1. T-phase (P42/nmc) Hf₀.₅Zr₀.₅O₂ (101) film with 6 layers of metal ions and vacuum on both sides, indexed on a 3.6 × 3.6 × 5.2 Å cell, Hf and Zr in alternate planes, bare, doped with 1 Ge for Hf per 45 Å² cell, dopants in the outermost cation layer: PBEsol on r²SCAN+rVV10 geometries (remark: the same calculation in r2SCAN+rVV10 missed its lab check) segregation energy from the film's middle (negative if favorable) 0.052 eV per Ge
2. gaseous AlH3(thf), name: trihydrido(tetrahydrofuran)aluminium: ωB97M-V//ωB97X-D3(BJ) (remark: not checked against measurements; the ion is at best metastable; a dipole-bound anion wouldn't show in this basis) EA (adiabatic, anion made up of loosely associated fragments) -0.53 eV
3. H at the coincidence interface of Mo(110) with TiN(001), one solute atom per 0.84 nm², matched at 12:10 surface cells, rotated by 26.2°, TiN strained by -1.9% and -4.1%: DFT (r2SCAN) (remark: not checked against measurements; an idealized interface, with no sites tried inside the TiN; the fracture surfaces are metastable) surface segregation energy of an interstitial solute from bulk Mo onto the Mo fracture surface (< 0 when bound) -1.61 eV
4. clean TiN (100) facet, reaction RuCp2 → C10H9Ru* + H* (by C-H scission, with the H going to the surface's N; RuCp2 = bis(cyclopentadienyl)ruthenium), lateral cell area: 1.16 nm²: r²SCAN+rVV10 d_TS(H–N) of the bond formed in the reaction 1.27 Å, d_TS(C–H) of the bond cleaved in the reaction 1.50 Å, lower bound on the imaginary frequency of the transition state 1246 cm^-1
5. Ir(111)-(2×2) with 0.25 ML of O in fcc sites, Cl atom (bonded to Si, and to Ir of the surface; one of 2 alike) of intact adsorbed SiHCl3, coverage = 0.98/nm2: RPBE ΔSCF on r²SCAN+rVV10 geometries (remark: its lab check passed, but had no case like this; partly dissociated, with a bond stretched by over 18%; at best metastable, as a reacted form is lower) E_B(Cl 2p3/2) (E_F = 0, calibrated to one experimental line) 198.13 eV
6. bare Co(0001) substrate, ordered monolayer of the phosphonic acid C8H19O3P (R-PO(OH)2 → RPO3* + H2, R = octyl): r²SCAN+rVV10 on rev-vdW-DF2 geometries (remark: this kind of calculation missed its lab check) most favourable monolayer density in terms of energy per molecule (of 3.17, 3.81 and 4.76) 4.76 molecules/nm²
7. amorphous indium zinc oxide with an atomic In:Zn ratio of 1:1, H atom (neighbours Zn at 1.66 Å (which has 4 O), In at 2.22 Å (5 O); nearest O at 2.16 and 2.45 Å) with the most spin in its sphere at interstitial H (charge 0; as H on metal; nearest metals Zn at 1.7 Å, In at 2.2 Å, Zn at 2.3 Å, In at 2.6 Å and Zn at 2.9 Å): LAK on r²SCAN geometries (remark: a learned potential made the glass; the structure isn't a minimum in HSE06; this form is never the stable one in HSE06) s-like net spin within the atom's PAW radius 0.170 electrons
8. Ruddlesden-Popper Ca2HfO4, (001) film at 0% biaxial strain, space group Pbca, the ideal Ruddlesden-Popper cell's axes a ≤ b: DFT (LDA) (remark: not checked against measurements) a 3.982 Å, b 3.982 Å, unit-cell dimension c 11.640 Å, cell volume per formula unit 92.28 Å³, average cation–anion–cation bond angle between linked octahedra 147.1 deg
9. gas-phase reaction YCp2Br → YCp2 + Br: a collision-limit estimate on CCSD(T)//PBE0-D3(BJ) (remark: not checked against measurements; the program warned about an electronic state) upper limit of log10 k∞ (k∞ in s⁻¹) at 200 °C -35.0, upper limit of log10 k∞ (k∞ in s⁻¹) at 300 °C -25.7, upper limit of log10 k∞ (k∞ in s⁻¹) at 400 °C -19.3
10. interstitial S atom at the asymmetric Σ75 interface joining (3 4̄ 0) and (2 1̄1 10) faces of fcc Cu grains, 52.2° misorientation, stability rank 21 (of 62 sites, from the most stable down) by ML interatomic potential, 1.04 solute atoms per nm² of area: PBEsol + Landauer transport (remark: the same calculation in r2SCAN missed its lab check on pure metals' clean boundaries; the solute changed the boundary's structure) solute contribution to the specific grain boundary resistance 0.107 fΩ m², AR 0.302 fΩ m², mean electron reflection probability 26.1 %, Landauer conductance per unit area 0.8636 ×10¹⁵ S/m²
11. YAl₃N₄ (space group #8), point defect B_N, ordered alloy structure, 2a position with a local environment of 2 Al and 2 Y, site–neighbour distances averaging 1.99 Å: DFT (r2SCAN) local magnetic moment on the B atom in charge state +5, within its PAW sphere 0.00 μ_B, local magnetic moment on the B atom in charge state +1, within its PAW sphere 0.15 μ_B, local magnetic moment on the B atom in charge state -1, within its PAW sphere 0.23 μ_B
12. diamond cubic Si (space group Fd-3m), S on Si's site next to Sn on Si's site, net spin 1 μB at charge +1 and 0 μB at charge 0: DD-r²SCAN + one-dimensional multiphonon theory with HSE06 coupling (remark: from an extrapolated curve; other routes probably dominate; such values missed their lab check badly, and real capture can be far faster) direct MPE electron capture cross section at 300 K (initial charge +1) 1.8e-17 cm²
13. CH3C(CH2)CH3 adsorbed on Al/Sc-terminated Al3Sc(111): detailed balance with unit sticking on rev-vdW-DF2 (remark: this method missed its lab check on binding energies) log10(k_d/s⁻¹) for desorption at 200 °C 9.8, log10(k_d/s⁻¹) for desorption at 300 °C 10.8, log10(k_d/s⁻¹) for desorption at 400 °C 11.5
14. β-Si3N4 (space group P63/m), Ir on Si's site, net spin 0 μB at charge -3 and 1 μB at charge -4: HISS (remark: a lower electronic state was found; an unsure charge correction; such barriers missed their lab check, and real ones can be far lower) ΔE_b for electron capture, q = -3 (classical, from potential energy curves along the configuration coordinate) 0.05 eV, nonradiative electron capture barrier in the Marcus approximation, charge state -3 before capture 0.01 eV
15. YNi₂Si₂ (space group #139): RPBE (remark: not checked against measurements) square of the intraband plasma energy along the a axis 18.7 eV², squared Drude plasma frequency (ħω_p)² along c 32.9 eV²
16. amorphous Ga2O3, Ga atom (with a share of the trapped electrons; neighbours O at 1.87, 1.96 and 2.02 Å; nearest metal Ga at 2.63 Å; 1.26 Å from the defect) at an O vacancy (charge 0; the missing O was bonded to 2 Ga; nearest metals Ga at 1.3 Å, Ga at 1.6 Å, Ga at 3.0 Å, Ga at 3.5 Å and Ga at 3.7 Å): LAK on r²SCAN geometries (remark: such values missed their lab check; a learned potential made the glass; includes a lasting rearrangement of the glass) nuclear quadrupole coupling constant C_Q of ⁷¹Ga -31.7 MHz, asymmetry parameter of the nuclear quadrupole interaction 0.64
17. amorphous indium gallium zinc oxide with an atomic ratio of In:Ga:Zn = 4:2:3, In atom (neighbours O at 2.05, 2.09, 2.12, 2.21 and 2.36 Å; nearest metal Ga at 3.34 Å; 2.26 Å from the defect) at an O vacancy (charge +1; the missing O was bonded to 3 In; nearest metals In at 1.9 Å, In at 2.2 Å, In at 2.3 Å, Ga at 3.0 Å and Zn at 3.1 Å): LAK on r²SCAN geometries (remark: a learned potential made the glass; it may ionize in a larger cell; this form is never the stable one in HSE06) s-like net spin within the atom's PAW radius 0.009 electrons, spin-up minus spin-down p occupancy of the atom's PAW sphere 0.009 electrons, d contribution to the atomic spin moment inside the PAW sphere 0.006 electrons
18. the reaction CH3CHCHC* → CH2CHCHC* + H* on Si-terminated tetragonal WSi2(112): rev-vdW-DF2 (remark: not checked against measurements; the surface itself rearranges) reaction energy for separately adsorbed reactants and products -0.16 eV
19. wz-GaN:Mg,Sn with 25% Mg and 25% Sn as percentages of all cation sites, zero stress, one Ga₂₄Mg₁₂Sn₁₂N₄₈ special quasirandom structure (SQS), single-domain: DFT (LDA) (remark: not checked against measurements; the gap is narrow, which makes responses unsure) piezoelectric tensor element e33 1.26 C/m², piezoelectric tensor element e31 -0.57 C/m², piezoelectric tensor element e15 -0.39 C/m², effective thin-film piezoelectric coefficient e31,f -0.98 C/m²
20. RuAl (space group #221), dissolved Mn, rich conditions defined by equilibrium with the elemental solids or by vacancy formation energies falling to zero, other intermetallic or compound phases disregarded: DFT (r2SCAN) (remark: this method missed its lab check; this route is in doubt) Q (V_Ru mechanism, equilibrium, Ru-rich, from the most stable site) 4.50 eV, equilibrium activation energy Q for diffusion via Al vacancies in the Ru-rich limit, measured from its lowest-energy site 6.51 eV, equilibrium activation energy Q for diffusion via Ru vacancies in the Al-rich limit, measured from its lowest-energy site 2.51 eV, Q (V_Al mechanism, equilibrium, Al-rich, from the most stable site) 10.21 eV
21. amorphous Al2O3 with 7.2 F per nm², Hf atom (bonded to 4 Cl, and to F and O of the surface) of intact adsorbed HfCl4, coverage 0.90 per nm²: r²SCAN on r²SCAN+rVV10 geometries (remark: one small patch, and a learned potential made the glass; the surface is metastable, as it has a lower form; at best metastable, as a reacted form is lower) initial-state Bader charge of Hf (no core hole) 2.47 e, final-state Bader charge of Hf, including the core-hole charge 2.49 e, ΔN_Bader of the adsorbate (core-hole state minus ground state, overestimates charge transfer) 0.20
22. water attack on GeH₃-H with Ge–H bond rupture in aqueous media, direct reaction in pure water with 3 more waters included explicitly, no intermediate adduct: ωB97M-V/C-PCM//B3LYP-D4 (remark: this method missed its lab check; the change with temperature is unreliable; ωB97M-V's barriers for Ge and SiGe are far above those from measured etch rates) log10 of the per-bond transition state theory rate in s⁻¹ at 80 °C in pure H2O -17.4, log10 of the per-bond transition state theory rate in s⁻¹ at 160 °C in pure H2O -13.1
23. oxygen vacancy (V_O) close to the interface between amorphous HfO₂ and amorphous InGaZnO₄, a-InGaZnO₄ side, 2.4 Å from interface 1, local coordination 1 Ga + 2 In + 1 Zn: hybrid DFT (HSE06) (remark: one site in one model) M_tot (spin) for charge state +2 0.00 μ_B, shortest Zn-In distance across the vacancy in charge state +2 3.14 Å
24. CH2CHCHCH adsorbed on Ru(0001): rev-vdW-DF2 total net Bader charge summed over the adsorbate atoms -0.56 e, Δφ on adsorption at 1.02 nm² per adsorbate -0.67 eV, top harmonic vibrational frequency of the adsorbed species 3078 cm^-1
25. polar orthorhombic HfO₂ (space group #29), V_Hf-V_O, net charge -3, electron spin 1/2, host O site with 3 bonds to Hf averaging 2.10 Å, symmetry close to C1: r²SCAN on HSE06 geometries (remark: the electron may be partly the host's own) net unpaired spin on all hafnium atoms combined 0.64 electrons, net unpaired spin on all oxygen atoms combined 0.37 electrons
26. gas-phase dissociative electron attachment e⁻ + Mo(NtBu)F → Mo(NtBu)⁻ + F: B2GP-PLYP-D3(BJ)//ωB97X-D3(BJ) (remark: not checked against measurements; spin-contaminated) thermochemical threshold at 0 K 5.62 eV
27. interstitial O in a stack of amorphous SiO₂ between Ru(0001) electrodes with 1.1 more O per nm², 3.5 Å deep in the electrode from interface 1, areal density 10.5×10¹³ cm⁻²: DFT-PBEsol (remark: one site in one model; not checked against measurements) formation energy at the metal gate Fermi level, chemical potential from O₂ molecules 0.93 eV
28. Si-terminated C54 TiSi₂(111) slab with Hf substituted at one Si site 0.6 Å below the surface, indices refer to a cell with a < b < c: rev-vdW-DF2 (remark: this method missed its lab check on pure metals; the clean surface is partly reconstructed) ΔE_sub (Hf from Hf(s), Si to Si(s)) 1.50 eV, energy change on moving the impurity to this site from an equivalent site 4.4 Å below the surface 0.30 eV
29. trigonal LiNbO₃, point defect Cr_Li: DFT (r2SCAN) (remark: this charge state isn't settled) local magnetic moment on the Cr atom in charge state +1, within its PAW sphere 2.44 μ_B
30. the aqueous equilibrium [Co(H2O)6]²⁺ + C2H3N3 ⇌ [Co(C2H3N3)(H2O)5]²⁺ + H2O, ligand, in any protonation state: 1,2,3-triazole: ωB97M-V/SMD//B3LYP-D4 with 12 explicit outer waters (remark: this method missed its lab check; the method's mean absolute error on like measurements is 1.8 log units) log K for binding at 25 °C 1.8, ΔG°_rxn(25 °C) -10.4 kJ/mol
31. second intermediate in the aqueous cleavage of the Si-N bond of Si(CH3)(NH2)2-NHSiH3 (a cluster model of SiCN) by HF with H3O⁺, 3 further explicit waters, etchant at 1 mol/L, its parts already together, associative path; at this point: adduct: ωB97M-V/SMD//B3LYP-D4 WBI(Si–N_leaving) 0.71, IAO partial charge of the central Si 1.70 e, q_IAO(leaving N) -1.14 e, bond order (Wiberg) of the new Si–F linkage 0.44
32. wz-AlN with a cation-site Sc concentration of 25%, (0001) film, -2% biaxial strain, one Al₃₆Sc₁₂N₄₈ SQS, single-domain: DFT (LDA) (remark: not checked against measurements) substrate-clamped piezoelectric constant d33,f in the out-of-plane direction 6.37 pm/V